Computed values

crystal  space group  method  remark  result
La3Ir  Pnma  r²SCAN  -  ratio of the second-greatest to the greatest of the three principal plasma energies 0.98; share of sunlight that a flat surface absorbs 39 %; transmittance of daylight through a film 10 nm thick 32 %; plasmonic quality −ε1/ε2 at 633 nm 0.45; reflectance at 633 nm 61 %; contrast of the reflectance between polarisations at 633 nm 5 points
LiCu2Al4  R-3m  r²SCAN  -  ratio of the second-greatest to the greatest of the three principal plasma energies 0.99; share of sunlight that a flat surface absorbs 39 %; transmittance of daylight through a film 10 nm thick 12 %; plasmonic quality −ε1/ε2 at 800 nm 0.00; reflectance at 800 nm 36 %; contrast of the reflectance between polarisations at 800 nm 3 points
Sr4IrIn  C2/c  r²SCAN  -  ratio of the second-greatest to the greatest of the three principal plasma energies 0.71; share of sunlight that a flat surface absorbs 45 %; transmittance of daylight through a film 10 nm thick 43 %; plasmonic quality −ε1/ε2 at 633 nm 0.46; reflectance at 633 nm 56 %; contrast of the reflectance between polarisations at 633 nm 10 points
Pt2Cu5Be5  P4/nmm  r²SCAN  -  ratio of the second-greatest to the greatest of the three principal plasma energies 1; share of sunlight that a flat surface absorbs 17 %; transmittance of daylight through a film 10 nm thick 46 %; plasmonic quality −ε1/ε2 at 532 nm 1.77; reflectance at 532 nm 75 %; contrast of the reflectance between polarisations at 532 nm 2 points
2H-NbSe2  -  r²SCAN  only rough, in a semimetal  ratio of the second-greatest to the greatest of the three principal plasma energies 1
K6O  I4/mmm  r²SCAN  -  ratio of the second-greatest to the greatest of the three principal plasma energies 1; share of sunlight that a flat surface absorbs 28 %; transmittance of daylight through a film 10 nm thick 92 %; plasmonic quality −ε1/ε2 at 633 nm 2.88; reflectance at 633 nm 73 %; contrast of the reflectance between polarisations at 633 nm 8 points
Ta8CN7  Fm-3m  r²SCAN  -  ratio of the second-greatest to the greatest of the three principal plasma energies 1; share of sunlight that a flat surface absorbs 12 %; transmittance of daylight through a film 10 nm thick 25 %; plasmonic quality −ε1/ε2 at 633 nm 2.67; reflectance at 633 nm 88 %; contrast of the reflectance between polarisations at 633 nm 0 points
Rb3AgAu3  Cmcm  r²SCAN  -  ratio of the second-greatest to the greatest of the three principal plasma energies 0.61; share of sunlight that a flat surface absorbs 55 %; plasmonic quality −ε1/ε2 at 1064 nm 0.80; reflectance at 1064 nm 54 %; contrast of the reflectance between polarisations at 1064 nm 56 points
Ni2Al5Te2  P-3m1  r²SCAN  -  ratio of the second-greatest to the greatest of the three principal plasma energies 1; share of sunlight that a flat surface absorbs 60 %; transmittance of daylight through a film 10 nm thick 40 %; plasmonic quality −ε1/ε2 at 250 nm 0.27; reflectance at 250 nm 54 %; contrast of the reflectance between polarisations at 250 nm 1 points
Ti5Ge3  P6_3/mcm  r²SCAN  -  ratio of the second-greatest to the greatest of the three principal plasma energies 0.71; share of sunlight that a flat surface absorbs 46 %; transmittance of daylight through a film 10 nm thick 25 %; plasmonic quality −ε1/ε2 at 555 nm 0.14; reflectance at 555 nm 54 %; contrast of the reflectance between polarisations at 555 nm 13 points
TaC  P6_3/mmc  r2SCAN+rVV10  -  ratio of the second-greatest to the greatest of the three principal plasma energies 1; share of sunlight that a flat surface absorbs 33 %; transmittance of daylight through a film 10 nm thick 40 %; plasmonic quality −ε1/ε2 at 633 nm 0.78; reflectance at 633 nm 64 %; contrast of the reflectance between polarisations at 633 nm 5 points
CaLa3Te4  Pm-3m  r²SCAN  -  ratio of the second-greatest to the greatest of the three principal plasma energies 1; share of sunlight that a flat surface absorbs 59 %; transmittance of daylight through a film 10 nm thick 81 %; plasmonic quality −ε1/ε2 at 800 nm 0.27; reflectance at 800 nm 32 %; contrast of the reflectance between polarisations at 800 nm 0 points
CaNiGa2  Cmcm  r2SCAN+rVV10  -  ratio of the second-greatest to the greatest of the three principal plasma energies 0.90; share of sunlight that a flat surface absorbs 40 %; transmittance of daylight through a film 10 nm thick 36 %; plasmonic quality −ε1/ε2 at 633 nm 0.32; reflectance at 633 nm 55 %; contrast of the reflectance between polarisations at 633 nm 5 points
SnMoO2  C2/m  r²SCAN  -  ratio of the second-greatest to the greatest of the three principal plasma energies 1; share of sunlight that a flat surface absorbs 42 %; transmittance of daylight through a film 10 nm thick 51 %; plasmonic quality −ε1/ε2 at 633 nm 0.74; reflectance at 633 nm 57 %; contrast of the reflectance between polarisations at 633 nm 51 points
WC-type MoN  -  r2SCAN+rVV10  -  ratio of the second-greatest to the greatest of the three principal plasma energies 0.86; share of sunlight that a flat surface absorbs 33 %; transmittance of daylight through a film 10 nm thick 54 %; plasmonic quality −ε1/ε2 at 633 nm 1.31; reflectance at 633 nm 65 %; contrast of the reflectance between polarisations at 633 nm 23 points
In3Se4  R-3m  r2SCAN+rVV10  -  ratio of the second-greatest to the greatest of the three principal plasma energies 1; share of sunlight that a flat surface absorbs 62 %; transmittance of daylight through a film 200 nm thick 4 %; plasmonic quality −ε1/ε2 at 555 nm 0.00; reflectance at 555 nm 29 %; contrast of the reflectance between polarisations at 555 nm 4 points
Cu2PtSc3O6  P-3m1  r²SCAN  -  ratio of the second-greatest to the greatest of the three principal plasma energies 1; share of sunlight that a flat surface absorbs 77 %; transmittance of daylight through a film 10 nm thick 77 %; plasmonic quality −ε1/ε2 at 633 nm 0.00; reflectance at 633 nm 17 %; contrast of the reflectance between polarisations at 633 nm 1 points
Li3CaMgGe4  Amm2  r²SCAN  -  ratio of the second-greatest to the greatest of the three principal plasma energies 1; share of sunlight that a flat surface absorbs 30 %; transmittance of daylight through a film 10 nm thick 31 %; plasmonic quality −ε1/ε2 at 633 nm 0.90; reflectance at 633 nm 73 %; contrast of the reflectance between polarisations at 633 nm 38 points
BaAl4  I4/mmm  r²SCAN  -  ratio of the second-greatest to the greatest of the three principal plasma energies 1; share of sunlight that a flat surface absorbs 40 %; transmittance of daylight through a film 10 nm thick 13 %; plasmonic quality −ε1/ε2 at 350 nm 0.82; reflectance at 350 nm 67 %; contrast of the reflectance between polarisations at 350 nm 8 points
PtAuTe4  C2/m  r2SCAN+rVV10  -  ratio of the second-greatest to the greatest of the three principal plasma energies 0.89; share of sunlight that a flat surface absorbs 28 %; transmittance of daylight through a film 10 nm thick 21 %; plasmonic quality −ε1/ε2 at 633 nm 0.91; reflectance at 633 nm 76 %; contrast of the reflectance between polarisations at 633 nm 4 points
Nb5Se4  I4/m  r²SCAN  -  ratio of the second-greatest to the greatest of the three principal plasma energies 0.76; share of sunlight that a flat surface absorbs 44 %; transmittance of daylight through a film 10 nm thick 26 %; plasmonic quality −ε1/ε2 at 633 nm 0.00; reflectance at 633 nm 53 %; contrast of the reflectance between polarisations at 633 nm 7 points
Y3BiMgSe3  Pm-3m  r2SCAN+rVV10  -  ratio of the second-greatest to the greatest of the three principal plasma energies 1; share of sunlight that a flat surface absorbs 58 %; transmittance of daylight through a film 200 nm thick 9 %; plasmonic quality −ε1/ε2 at 555 nm 0.00; reflectance at 555 nm 10 %; contrast of the reflectance between polarisations at 555 nm 0 points
Ba2Pb5Te2  P4/nmm  r²SCAN  -  ratio of the second-greatest to the greatest of the three principal plasma energies 1; share of sunlight that a flat surface absorbs 39 %; transmittance of daylight through a film 10 nm thick 33 %; plasmonic quality −ε1/ε2 at 250 nm 0.22; reflectance at 250 nm 36 %; contrast of the reflectance between polarisations at 250 nm 18 points
Li6GeSbSeS  I4mm  r²SCAN  -  ratio of the second-greatest to the greatest of the three principal plasma energies 1; share of sunlight that a flat surface absorbs 46 %; transmittance of daylight through a film 10 nm thick 75 %; plasmonic quality −ε1/ε2 at 633 nm 0.86; reflectance at 633 nm 55 %; contrast of the reflectance between polarisations at 633 nm 52 points
La3Al2I4  P2_1/m  r²SCAN  -  ratio of the second-greatest to the greatest of the three principal plasma energies 0.98; share of sunlight that a flat surface absorbs 72 %; transmittance of daylight through a film 200 nm thick 1 %; plasmonic quality −ε1/ε2 at 555 nm 0.00; reflectance at 555 nm 23 %; contrast of the reflectance between polarisations at 555 nm 1 points
Ti13Co2  P-1  r²SCAN  -  ratio of the second-greatest to the greatest of the three principal plasma energies 0.91; share of sunlight that a flat surface absorbs 39 %; transmittance of daylight through a film 200 nm thick 0.00 %; plasmonic quality −ε1/ε2 at 555 nm 0.07; reflectance at 555 nm 57 %; contrast of the reflectance between polarisations at 555 nm 5 points
Li3MgSi4  P41  r²SCAN  -  ratio of the second-greatest to the greatest of the three principal plasma energies 0.86; share of sunlight that a flat surface absorbs 46 %; transmittance of daylight through a film 10 nm thick 18 %; plasmonic quality −ε1/ε2 at 300 nm 0.50; reflectance at 300 nm 59 %; contrast of the reflectance between polarisations at 300 nm 2 points
LiMg4Cd4  P-3m1  r²SCAN  -  ratio of the second-greatest to the greatest of the three principal plasma energies 1; share of sunlight that a flat surface absorbs 16 %; transmittance of daylight through a film 10 nm thick 20 %; plasmonic quality −ε1/ε2 at 532 nm 1.79; reflectance at 532 nm 82 %; contrast of the reflectance between polarisations at 532 nm 4 points
Zr3As2Se2  R-3m  r²SCAN  -  ratio of the second-greatest to the greatest of the three principal plasma energies 1; share of sunlight that a flat surface absorbs 55 %; transmittance of daylight through a film 10 nm thick 43 %; plasmonic quality −ε1/ε2 at 633 nm 0.00; reflectance at 633 nm 30 %; contrast of the reflectance between polarisations at 633 nm 1 points
Ta3As2  I4/mmm  r2SCAN+rVV10  -  ratio of the second-greatest to the greatest of the three principal plasma energies 1; share of sunlight that a flat surface absorbs 45 %; transmittance of daylight through a film 10 nm thick 18 %; plasmonic quality −ε1/ε2 at 633 nm 0.00; reflectance at 633 nm 54 %; contrast of the reflectance between polarisations at 633 nm 7 points
CdIn  R-3m  r²SCAN  -  ratio of the second-greatest to the greatest of the three principal plasma energies 1; share of sunlight that a flat surface absorbs 8 %; transmittance of daylight through a film 10 nm thick 17 %; plasmonic quality −ε1/ε2 at 633 nm 3.53; reflectance at 633 nm 92 %; contrast of the reflectance between polarisations at 633 nm 5 points
Sm4MgRh  F-43m  r²SCAN  -  ratio of the second-greatest to the greatest of the three principal plasma energies 1; share of sunlight that a flat surface absorbs 40 %; transmittance of daylight through a film 10 nm thick 22 %; plasmonic quality −ε1/ε2 at 633 nm 0.02; reflectance at 633 nm 56 %; contrast of the reflectance between polarisations at 633 nm 0 points